- Mg2La2Au2Si3Ge (space group C2): r²SCAN theoretical band gap 0.00 eV
- O2Ti(B) (space group C2/m, no. 12), sheared by +0.75% between the [001] and [010] axes: PBEsol theoretical smallest direct gap 2.996 eV; vs experiment: unstrained TiO2 (anatase, I41/amd): smallest direct gap = 3.5 eV
- CaMg2P2 (space group P-3m1, no. 164), -3.6% [0001] uniaxial strain: WC theoretical smallest direct gap 2.257 eV
- Ca3S4Sn (space group P4/mmm, no. 123): LDA (remark: doubtful: the gap is so narrow that the bands may be inverted) electron effective mass 0.08 electron masses
- ordered Zr3ZnAl0.5In1.5 (space group I4mm, no. 107): HSE06 density of states within about 0.4 eV of the Fermi level 0.548 states/eV per atom
- CdIn2O6Pb (space group R-3, no. 148): r²SCAN density 7.520 g/cm³, mean distance to the nearest neighbour 2.137 Å, lattice constant a 5.640 Å, lattice constant c 15.52 Å, mean distance from the Pb site to its 6 nearest neighbours 2.188 Å
- PdAuSn4 (space group P4/mmm): HSE06 theoretical band gap 0.00 eV
- AcBrGeMg (space group R-3m, no. 166), P = 1 GPa: rVV10 lowest optical phonon at the zone centre (negative if imaginary) 37.14 cm⁻¹
- ordered W0.5Mo0.5S2 (space group R3m, no. 160): evGW0@r2SCAN theoretical smallest direct gap 2.291 eV; vs experiment: W0.5Mo0.5S2 (alloy, P63/mmc): smallest direct gap = 1.86 eV (300 K, A exciton transition energy, exciton binding not added)
- Pb7Sn3 (space group C2/m, no. 12), -1% (001) biaxial strain: PBEsol lowest optical phonon at the zone centre (negative if imaginary) 24.54 cm⁻¹
- CuInSe2 (space group P-4m2): PET-OMAD-S (machine-learned potential) formation energy -0.40 eV per atom; vs experiment: CuInSe2 (I-42d): formation enthalpy = -200 kJ/mol
- Al4NiSi (space group P4/mmm, no. 123): PBEsol formation energy -0.24 eV per atom
- CCa3SeSi2 (space group Cmmm, no. 65): r²SCAN (remark: doubtful: the cell and its end members may not have kept one structure) energy of mixing from Ca3SeC3 and Ca3SeSi3 in the Cmmm structure 10.34 meV/atom
- Hf5O6Zr (space group P-6, no. 174), sheared by +1.5% between the [1-100] and [0001] axes: PBEsol (remark: without LO-TO splitting) highest zone-center phonon 551 cm⁻¹
- Br3ClV (space group Pmn2_1, no. 31), P = 1 GPa: r2SCAN+D3(BJ) largest spin moment on one atom 0.972 μB
- N3TaVZr (space group P-6, no. 174): SevenNet-0 (machine-learned potential) shear modulus (Hill average) 58.05 GPa, Young's modulus (Hill average) 161.2 GPa, elastic constant C11 276.0 GPa, elastic constant C12 185.3 GPa, elastic constant C13 198.0 GPa, elastic constant C33 550.9 GPa